Calculated properties

compound	symmetry	method	enthalpy of formation [eV per atom]
CuEuTeF	P4/nmm, No. 129	r2SCAN	-2.06
LiSi2N3	Cmc21, No. 36	r2SCAN	-1.32
ZnHo2S4	Pnma, No. 62	r2SCAN	-1.99
HoSeO3Cl	Pnma, No. 62	r2SCAN	-2.25
SrSiF6	R-3m, No. 166	r2SCAN	-3.81
Y13Lu3O24	C2, No. 5	r2SCAN	-3.87
TlCr3S5	C2/m	r2SCAN	-0.99
Cr4MnCuSe8	F-43m, No. 216	r2SCAN	-0.80
FeSr2SbO6	I4/m, No. 87	r2SCAN+U	-2.46
Al2CaBa2P4	C2/m, No. 12	r2SCAN+rVV10	-1.19
BiSrO2I	Cmcm, No. 63	r2SCAN	-2.02
Zn3Mg2SeS4	I-4m2, No. 119	r2SCAN	-1.19